{"compound": "orthorhombic Y5ScPt3Pd3", "space_group": "Imm2, No. 44", "method": "HSE06", "remark": "doubtful: it includes the strain energy of another functional's geometry", "formation energy per atom [eV atom⁻¹]": -1.20}
{"compound": "rhombohedral GeSb2S4", "space_group": "R-3m, No. 166", "method": "revTPSS", "remark": "doubtful: it includes the strain energy of another functional's geometry", "formation energy per atom [eV atom⁻¹]": -0.09}
{"compound": "orthorhombic Hg5MgSe5Te", "space_group": "Pmm2, No. 25", "method": "GAM", "formation energy per atom [eV atom⁻¹]": -0.15}
{"compound": "trigonal Ba2PbBr3I3", "space_group": "P3, No. 143", "method": "HSE06", "formation energy per atom [eV atom⁻¹]": -1.83}
{"compound": "1T-NiTe2", "method": "PET-OMat-S (machine-learned potential)", "remark": "doubtful: it includes the strain energy of another functional's geometry", "formation energy per atom [eV atom⁻¹]": -0.23, "experiment": "formation enthalpy -21 kcal/mol (298 K)"}
{"compound": "cubic TaRh", "space_group": "Pm-3m, No. 221", "method": "PBEsol", "formation energy per atom [eV atom⁻¹]": -0.24}
{"compound": "rhombohedral TaVW2C3", "space_group": "R3m, No. 160", "method": "PET-OMat-S (machine-learned potential)", "formation energy per atom [eV atom⁻¹]": -0.22}
{"compound": "cabriite (Pd2CuSn)", "method": "TPSS", "remark": "doubtful: it includes the strain energy of another functional's geometry", "formation energy per atom [eV atom⁻¹]": -0.37}
{"compound": "trigonal Ga7AlTe8", "space_group": "P3m1, No. 156", "method": "rSCAN", "remark": "doubtful: it includes the strain energy of another functional's geometry", "formation energy per atom [eV atom⁻¹]": -0.44}
{"compound": "tetragonal TiCrIr6", "space_group": "P4/mmm, No. 123", "method": "LDA", "formation energy per atom [eV atom⁻¹]": -0.46}
{"compound": "C6HF2N3O6", "space_group": "C2", "method": "rVV10", "formation energy per atom [eV atom⁻¹]": -0.31}
{"compound": "orthorhombic Co5Fe", "space_group": "Cmmm, No. 65", "method": "PBEsol", "formation energy per atom [eV atom⁻¹]": 0.02}
{"compound": "monoclinic Al2Ga2Se3Te3", "space_group": "P2/m, No. 10", "method": "r2SCAN+D3(BJ)", "formation energy per atom [eV atom⁻¹]": -0.49}
{"compound": "monoclinic FeHgO", "space_group": "C2/m, No. 12", "system": "ferromagnetic configuration", "method": "PBEsol", "formation energy per atom [eV atom⁻¹]": -0.49}
{"compound": "orthorhombic Sc2Sn3", "space_group": "Immm, No. 71", "method": "optPBE-vdW", "remark": "doubtful: it includes the strain energy of another functional's geometry", "formation energy per atom [eV atom⁻¹]": -0.42}
{"compound": "rhombohedral ZrNb3Ru", "space_group": "R3m, No. 160", "method": "HSE06", "remark": "doubtful: it includes the strain energy of another functional's geometry", "formation energy per atom [eV atom⁻¹]": -0.17}
{"compound": "tetragonal SmPt2Zn2", "space_group": "P4/mmm, No. 123", "method": "PBEsol", "formation energy per atom [eV atom⁻¹]": -0.70}
{"compound": "orthorhombic HgBe4S3Se2", "space_group": "Imm2, No. 44", "method": "r2SCAN", "formation energy per atom [eV atom⁻¹]": -0.86}
{"compound": "orthorhombic Ti3HfNb2GeSi2", "space_group": "Amm2, No. 38", "method": "HSE06", "remark": "doubtful: it includes the strain energy of another functional's geometry", "formation energy per atom [eV atom⁻¹]": -0.77}
{"compound": "orthorhombic Ti2NbSn", "space_group": "Cmcm, No. 63", "method": "MACE-MPA-0 (machine-learned potential)", "formation energy per atom [eV atom⁻¹]": -0.32}
{"compound": "monoclinic Ga4TeS3", "space_group": "C2/m, No. 12", "system": "P1 site ordering, fraction of unlike pairs = 50%", "method": "SevenNet-0+D3(BJ) (machine-learned potential)", "formation energy per atom [eV atom⁻¹]": -0.61}
{"compound": "orthorhombic C2N2Te", "space_group": "Cmce, No. 64", "method": "MACE-MPA-0+D3(BJ) (machine-learned potential)", "remark": "doubtful: it relaxed to a cell whose proportions differ from the given one's by over 8%", "formation energy per atom [eV atom⁻¹]": 0.64}
{"compound": "orthorhombic CdZn3Se3Te", "space_group": "Ima2, No. 46", "method": "r2SCAN", "formation energy per atom [eV atom⁻¹]": -0.73}
{"compound": "La3Pd2O7", "space_group": "I4/mmm", "method": "mBEEF", "remark": "doubtful: it includes the strain energy of another functional's geometry", "formation energy per atom [eV atom⁻¹]": -2.40}